Crystal	Symmetry	Method	ρ_calc [g/cm3]	avg. NN distance rNN [Å]	a [Å]	Lattice parameter b [Å]	Unit-cell edge length c [Å]	Cell angle beta (conventional cell) [deg]
CsPbH	P21/m	DFT (PBEsol)	5.520	2.242	5.779	4.903	7.762	111.0
monoclinic Zn4PbGeO8	C2/m, No. 12	HSE06 hybrid DFT	6.951	1.966	10.59	5.993	6.202	125.6